Computed values

At the DFT (r2SCAN) level, PbFeCr4O8 (I-4m2, no. 119) shows a net magnetic moment μ of 0.3 μB per atom. According to DFT (PBE), Ti3Mn3Sn2 (P-6m2, no. 187) has a net magnetic moment μ of 0.5 μB per atom. At the DFT (PBE) level, Y3Fe6NiB2 (P63/mmc, no. 194) shows a net magnetic moment μ of 0.8 μB per atom. According to LAK, FePt2Ni9 (P4/mmm) has a net magnetic moment μ of 0.9 μB per atom.